Calculated properties

structurally distorted (100)-oriented cubic TaN with a bare surface, surface Ta atom (bonded to 5 N, and to F of the adsorbate; 0.5 Å below the adsorbate-free surface's top heavy atom) beside reacted HF (split into F (on Ta) and H (on Ta)), θ = 0.65 nm⁻² by RPBE ΔSCF on r²SCAN+rVV10 geometries (remark: its lab check passed, but had no case like this; the thin slab distorts; the surface is metastable, as it has a lower form; the slab is probably too thin, so it may be 0.4 eV off; other products may be lower) => Ta 4f7/2 BE shift from the substrate signal 0.25 eV
loss of one H atom from adsorbed CHOH to the Pt(111) surface, leaving HCO* and H* by optB88-vdW//rev-vdW-DF2 (remark: not checked against measurements) => reaction energy for separately adsorbed reactants and products -0.08 eV
gas-phase reaction Al(CH3)2F → Al(CH2)F + CH4 by PBE0-D3(BJ) (remark: the same calculation in ωB97M-V missed its lab check on main-group barriers) => enthalpy of activation at 298 K for a single step 326.9 kJ mol⁻¹, entropy of activation at 298 K and 1 bar for a single step -12 J/(mol K)
third intermediate in the aqueous cleavage of the Mo-O bond of MoO2(OH)-OMoO2OH (a cluster model of MoO3) by acetic acid, 3 further explicit waters, etchant at 1 mol/L, a path on which the metal first binds the new group; at this point: with the bond whole and a new group other than water on the metal by B3LYP-D4/C-PCM => Mo–O_LG distance (LG: leaving group) 2.424 Å
Ru(0001) (clean surface), reaction [C4H9S]* + Ru(EtCp)(dmpd) → dmpd* + [C4H9S]Ru(EtCp) (Ru(EtCp)(dmpd) = (2,4-dimethylpentadienyl)(ethylcyclopentadienyl)ruthenium) at a full inhibitor layer of butanethiol (bound by BuSH → C4H9S* + ½ H2; 5.7 per nm²), A = 1.57 nm², P = 10 Pa by transition-state theory on optB88-vdW//r²SCAN+rVV10 (remark: not checked against measurements; from a constrained structure, not a true saddle; the final products' energy is unknown; with estimated vibrations) => log₁₀ of the net reaction rate per surface site (s⁻¹) at 150 °C, side reactions ignored -78.9, log₁₀ of the net reaction rate per surface site (s⁻¹) at 250 °C, side reactions ignored -64.0, log₁₀ of the net reaction rate per surface site (s⁻¹) at 350 °C, side reactions ignored -53.9
R-type MoSe2 homobilayer with AbA BcB stacking, under a normal load of 0.5 GPa, stacking sequence read from the bottom, uppercase = anion by r²SCAN+rVV10 (remark: not checked against measurements) => Ev(Γ) vs. top-surface vacuum level -5.359 eV, VBM weight on layer 1 from the bottom 47 %, VBM weight on layer 2 from the bottom 53 %, K-point conduction-band minimum (CBM) measured from the upper-surface vacuum level -4.058 eV, contribution of layer 1 from the bottom to the conduction band minimum 100 %, contribution of layer 2 from the bottom to the conduction band minimum 0.00 %
amorphous In-Ga oxide (In:Ga = 1:1), In atom (with a share of the trapped electrons; neighbours O at 2.07, 2.13, 2.20 and 2.22 Å; nearest metal Ga at 2.99 Å; 1.97 Å from the defect) at an O vacancy (charge 0; the missing O was bonded to 3 In; nearest metals In at 1.8 Å, In at 2.0 Å, In at 2.0 Å, Ga at 3.2 Å and In at 3.6 Å) by DFT-r2SCAN (remark: a learned potential made the glass) => number of s electrons gained within the atom's sphere on introducing the defect 0.05
oxygen vacancy in amorphous InGaZnO4, mean across sites by DD-PBE0 + transition-state theory with r²SCAN prefactors (remark: a learned potential made the glass; not checked against measurements; in r2SCAN it would probably ionise first at most sites; a larger cell would probably lower r2SCAN's barrier at most sites) => log10 vacancy hopping rate [s⁻¹], lowest-Ea jump, charge 0, 100 °C -9.4, log10 vacancy hopping rate [s⁻¹], lowest-Ea jump, charge 0, 250 °C -2.8, log10 vacancy hopping rate [s⁻¹], lowest-Ea jump, charge 0, 400 °C 0.9
bare TiN(100) slab, reaction [CH3O]* + HfCl4 → Cl* + [CH3O]HfCl3 at a full inhibitor layer of trimethoxy(propyl)silane (bound by Si(nPr)(OMe)3 → SiC5H13O2* + CH3O*; 1.7 per nm²), 1.78 nm² surface unit cell by r²SCAN+rVV10 (remark: not checked against measurements; from a constrained structure, not a true saddle; the top may be a constrained point on the way into the layer) => transition-state energy relative to the separated reactants -0.45 eV
wurtzite AlN in P63mc, Sn on Al's site, net spin 1 μB at charge 0 and 0 μB at charge -1 by HSE06 + one-dimensional multiphonon theory (remark: one charge is never the lowest (negative U); one vibration describes it poorly; near or past the s-wave limit, so it only shows fast capture; such values missed their lab check badly, and real capture can be far faster) => direct multiphonon-emission cross section for conduction-band electron capture at 300 K, q = 0 2.3e-13 cm², direct multiphonon-emission cross section for conduction-band electron capture at 150 K, q = 0 3.6e-13 cm², direct multiphonon-emission cross section for conduction-band electron capture at 450 K, q = 0 1.7e-13 cm², Cn (300 K, direct multiphonon capture, defect charge q = 0 before capture) 4.9e-06 cm³/s, Ea of the electron capture cross section around 300 K, defect initially in charge state 0 -0.02 eV
gas-phase dissociative ionization e⁻ + SiH3(Me-amd) → SiH3⁺ + Me-amd + 2 e⁻, Me-amd: N,N'-dimethylacetamidinato by r²SCAN-D4//ωB97X-D3(BJ) (remark: not checked against measurements) => thermochemical threshold Eth(0 K) 11.89 eV
otherwise H-covered GaN(0001), strained by −3.0% in its plane, reaction CH3* + H* → CH4(g) (recombinative desorption) at two neighbouring top atoms (Ga-CH3 and Ga-H), H on three top atoms in four, 0.99 nm² cell by transition-state theory on HSE06-D3(BJ)//r²SCAN+rVV10 (remark: r2SCAN+rVV10 missed its lab check on barriers) => log k (base 10, s⁻¹), 700 °C -0.3, log k (base 10, s⁻¹), 900 °C 1.9, log k (base 10, s⁻¹), 1100 °C 3.6